DFT results

r2SCAN meta-GGA predicts that nitrogen on the oxygen site in rhombohedral Pb2ZrTiO6 (lead zirconate titanate 50/50) in #160 (9b site bonded to 1 Zr, 1 Ti and 1 Pb, average bond length 2.19 Å) has a unpaired electrons (charge +5) of 0.0, a unpaired electrons (charge +4) of 1, a unpaired electrons (charge -1) of 0.0 and a local moment on the N atom (charge +4, in its PAW sphere) of 0.35 μB.
rev-vdW-DF2 predicts that the surface reaction AlBr3_ads → AlBr2_ads + Br_ads on single-crystal Mo(111) (remark: this method puts whole depositions too far uphill) has a reaction energy (each species adsorbed separately) of -0.39 eV.
LAK with a full core hole on r²SCAN geometries gives an O atom (neighbours Ga at 1.91 Å (which has 4 O), Zn at 1.94 Å (3 O), Zn at 2.02 Å (3 O), Zn at 2.21 Å (6 O); 3.03 Å from the defect) at an O vacancy (charge 0; the missing O was bonded to 1 In, 1 Ga and 2 Zn; nearest metals Ga at 1.5 Å, In at 1.9 Å, Zn at 2.2 Å, Zn at 2.5 Å and In at 3.5 Å) in InGaZnO4 quenched into the amorphous state at 270 K ps⁻¹ (remark: such values missed their lab check; a learned potential made the glass) a shift of the onset of the O K-edge absorption (relative to the same atom without the defect) of -0.20 eV and a shift of the centroid of the O K-edge absorption (relative to the same atom without the defect) of 0.07 eV.
transition-state theory on r²SCAN+rVV10 gives the reaction Hf-O + H2O → Hf-OH + H-O of one molecule with one Hf-O bond in Hf2Si2O5N2 in non-crystalline form (scissile bond of 1.96 Å chosen to give a low-energy product, attacked Hf center 6-fold coordinated by O, departing O 2-fold by Hf with a bond angle of 147°) (remark: not checked against measurements; a learned potential made the glass; other bonds change too; the attacked bond doesn't fully break; no tunnelling or back reaction) a log10 of the prefactor in s⁻¹ (including the zero-point term, 25 °C) of 14.4, a log10 of the prefactor in s⁻¹ (including the zero-point term, 400 °C) of 13.5 and a log10 of the prefactor in s⁻¹ (including the zero-point term, 900 °C) of 13.3.
optB88-vdW//rev-vdW-DF2 predicts that HCl on chlorine-covered, Al-terminated θ-CuAl2(001) (Cl coverage 9.6 nm⁻²) (surface cell area 1.46 nm²) (remark: the same calculation in rev-vdW-DF2 missed its lab check on clean surfaces; the surface itself rearranges; the layer has a lower arrangement that the search missed; may include a further rebuilding of the surface) has an adsorption energy (negative if bound) of -0.49 eV.
r2SCAN meta-GGA gives tantalum on the aluminum site in sapphire (aluminum(III) oxide) (charge +2, atom: O with 3 Al at 1.89 to 2.08 Å and 1 Ta at 1.91 Å, 1.9 Å from the defect) a Bader charge of O (ground state) of -1.45 e and a change in the Bader charge of O (from the perfect crystal) of 0.22 e.
CCSD(T)//ωB97X-D3(BJ) gives the gas-phase ion-pair formation e⁻ + BCl2(NEtMe) → BCl(NEtMe)⁺ + Cl⁻ + e⁻ (remark: not checked against measurements) a thermochemical threshold energy at 0 K of 7.89 eV.
ωB97X-D3(BJ) predicts that gaseous TaCl5(thf)⁻ (doublet, anion of: pentachloro(tetrahydrofuran)tantalum) has a Hirshfeld charge on the Ta atom of 0.40 e, a least positive Hirshfeld charge on one Cl atom of -0.30 e, a most positive Hirshfeld charge on one Cl atom of -0.29 e, a Hirshfeld charge on the tetrahydrofuran ligand of 0.11 e, a Hirshfeld spin population on the Ta atom of 0.76 and a lowest Hirshfeld spin population on one Cl atom of 0.02.
LAK on r²SCAN geometries gives an O atom (bonded to 1 In and 3 Zn; 3.90 Å from the defect) at an O vacancy (charge +2; the missing O was bonded to 1 In, 1 Ga and 2 Zn; nearest metals Zn at 1.9 Å, Ga at 2.0 Å, In at 2.0 Å, Zn at 2.7 Å and Zn at 3.7 Å) in non-crystalline In–Ga–Zn oxide with [In]:[Ga]:[Zn] = 2:1:1 (remark: such values missed their lab check; a learned potential made the glass; includes a lasting rearrangement of the glass) a quadrupole coupling C_Q of ¹⁷O of -1.90 MHz.
r²SCAN+rVV10 gives the reaction O-H* + SiMe3(NMe2) → O-SiMe3* + HNMe2 (first ligand exchange) on β-Si3N4(0001) with 6.0 OH and 6.0 NH per nm² (1.50 nm² cell) a length of the new Si-O bond in the product of 1.66 Å.
r²SCAN+rVV10 gives a gain peak (mostly the symmetric Si-H stretch of SiH3 bonded to Ge) in the infrared difference spectrum (after less before, reacting groups only, field normal to the surface, 20 cm-1 line width) of the step SiH3Cl(g) → SiH3* + Cl* (at the two atoms of one dimer (bare Ge and bare Ge)) on otherwise H-covered Si(001)-2×1 (2.4 nm² cell) (remark: not checked against measurements; this method's intensities are noisy on Si and Ge, and weak ones by twofold or more; the product may have lower forms) an infrared intensity gained (per cell, as that of one line of the same height) of 16 km/mol.
r²SCAN + T-matrix and Boltzmann transport gives lithium on the gallium site in GaN (gallium mononitride) (-2 charge state, 1 × 10²⁰ defects per cm³, at 300 K within the relaxation time approximation, excluding scattering by free carriers) (remark: this method missed its lab check on dopants that give free carriers; the defect's scattering is probably a little low) a phonon frequency (below which 50% of the heat is carried) of 2.2 THz and a phonon mean free path (below which 50% of the heat is carried) of 720 nm.